At the mBEEF level, the (110) surface of Hf2CN [P4/nmm] (6.8 Å film) shows a WF of 2.9 eV.

According to DFT-PBEsol, a (110)-oriented slab of ZnTi2Ge3 (thickness: approx. 8 Å, indexing: ordered cell, substitution: Mn for outermost Ti) has a WF of 4.5 eV.

According to DFT-PBEsol, the (1 1 0) face of tetragonal TaY4N5 [I4] (thickness t = 10.5 Å) has a WF of 2.1 eV.

According to GAM, the (11-20) face of trigonal PtCo4Ir [P-3m1] (thickness t = 7.8 Å) has a WF of 4.4 eV.

At the DFT-r2SCAN level, the (1 1 0) face of monoclinic Pt2Mg3Ba2 [C2/m] (thickness t = 4.0 Å) shows a WF of 2.1 eV.

At the DFT-HSE06 level, the (101) surface of La6Sn3O2 [I4/mmm] (9.5 Å film) shows a WF of 2.0 eV.

According to DFT-PBEsol, the (3 1 1) face of cubic nickel [Fm-3m] (thickness t = 11.5 Å) has a WF of 4.8 eV. In experiments on Ni (Fm-3m), the work function is 5 eV (approximate value, photoelectric).

According to r2SCAN+rVV10, the (1 0 0) face of tetragonal NiRu4V3 [I4/mmm] (thickness t = 6.3 Å) has a WF of 5.0 eV.

At the MS-PBEl level, the (1 1 0) face of cubic InNbTi2 [Fm-3m] (thickness t = 4.6 Å) shows a WF of 4.2 eV.

According to DFT-PBEsol, the (010) surface of Ta4TiC5 [Immm] (6.6 Å film) has a WF of 3.6 eV.

At the r2SCAN+D3(BJ)-ATM level, the (11-20) face of hexagonal SnTi4C2P [P-6m2] (thickness t = 7.9 Å) shows a WF of 4.0 eV.

According to GAM, the (1 1 0) face of orthorhombic GaCu2AgS4 [Pmn2_1] (thickness t = 9.7 Å) has a WF of 5.8 eV.

At the HLE17 level, the (0 1 0) face of monoclinic CaAs2 [P2_1/m] (thickness t = 7.5 Å) shows a WF of 4.8 eV.

At the vdW-DF level, the (1 0 0) face of orthorhombic AlPd2Sr [Pmmn] (thickness t = 8.6 Å) shows a WF of 3.0 eV.

At the vdW-DF-cx level, a (010)-oriented slab of Au4TiMg (thickness ≈ 9 Å, indexed as {001} in the underlying tetragonal cell, Hg substituted for the outermost Au) shows a WF of 4.6 eV.

At the DFT (LDA) level, the (100) surface of SrMg2Rh2 [P4/mbm] (3.9 Å film) shows a WF of 3.2 eV.